DFT results

When the (101) surface plane of Sc-Zr-Ni compound Sc4ZrNi5 (space group P4/mmm) (9.2 Å film) is calculated with PBEsol, the mean density of states in a window of roughly ±0.2 eV centred on EF is 0.843 states/eV per atom.
When the (100) surface plane of ZrHf4C2N3 (space group C2/m) (4.7 Å film) is calculated with r2SCAN, the mean density of states in a window of roughly ±0.2 eV centred on EF is 0.528 states/eV per atom.
When the V-Pd compound VPd5 (space group Cmmm) is calculated with PBEsol, the mean density of states in a window of roughly ±0.2 eV centred on EF is 1.036 states/eV per atom, the spin polarization near the Fermi level is 25.53 % and the maximum local spin moment is 0.567 Bohr magnetons.
When HfNb5C4 (hafnium niobium carbide) (space group C2/m) is calculated with PBEsol, the mean density of states in a window of roughly ±0.2 eV centred on EF is 0.408 states/eV per atom, the Voigt–Reuss–Hill shear modulus is 120.0 GPa, the E_Hill is 308.4 GPa, the Poisson's ratio from the Hill-averaged bulk and shear moduli is 0.285, the polycrystalline longitudinal sound velocity is 6.743 km s⁻¹ and the speed of sound (shear waves, polycrystal) is 3.698 km s⁻¹.
We ran PBEsol on the (10-10) surface of MoNi5 (space group P-62m) (3.8 Å film) and found that its mean density of states in a window of roughly ±0.2 eV centred on EF is 1.861 states/eV per atom.
We ran HSE06 on the (100) surface plane of Pt-Pd-Zn compound Pt2Pd3Zn2 (space group C2/m) (13.1 Å film) and found that its mean density of states in a window of roughly ±0.2 eV centred on EF is 0.509 states/eV per atom.
We ran PBEsol on the (11-20) surface of CsNaCd2Sb2 (space group P-3m1) (7.3 Å film) and found that its mean density of states in a window of roughly ±0.2 eV centred on EF is 0.063 states/eV per atom.
When the (101) surface plane of Ca-Cu-Zn compound CaCu4Zn4 (space group I4/m) (3.8 Å film) is calculated with r2SCAN+D3(BJ) (remark: doubtful), the mean density of states in a window of roughly ±0.2 eV centred on EF is 0.272 states/eV per atom.
We ran PBEsol on the Ti-Ta-Mn compound Ti2TaMn3 (space group P4/mmm) and found that its mean density of states in a window of roughly ±0.2 eV centred on EF is 0.869 states/eV per atom.
When the (010) surface plane of Rh-Cu compound RhCu5 (space group C2/m) (3.6 Å film) is calculated with r2SCAN, the mean density of states in a window of roughly ±0.2 eV centred on EF is 0.590 states/eV per atom.
When a (010) film of Nb3WMo2 (about 8 Å thick ({100} on the underlying tetragonal axes)) is calculated with optB88-vdW, the mean density of states in a window of roughly ±0.2 eV centred on EF is 1.008 states/eV per atom.
We ran r2SCAN+SOC on VCrIrSi (vanadium chromium iridium silicide) (space group F-43m) and found that its mean density of states in a window of roughly ±0.2 eV centred on EF is 0.293 states/eV per atom.